Simulation summary

1. Co3CuGa4 (Im-3m), (110) surface: DFT-r2SCAN molecular H2 adsorption energy (DFT, r2SCAN) -0.35 eV
2. ZrRuTe (F-43m), (110) surface: DFT-r2SCAN molecular H2 adsorption energy (DFT, r2SCAN) -0.31 eV
3. TcGaGe (Cmcm), (001) surface: DFT-r2SCAN molecular H2 adsorption energy (DFT, r2SCAN) -0.88 eV
4. monoclinic Ta2SbSe2(10-1) (P21/m): DFT-r2SCAN molecular H2 adsorption energy (DFT, r2SCAN) -0.15 eV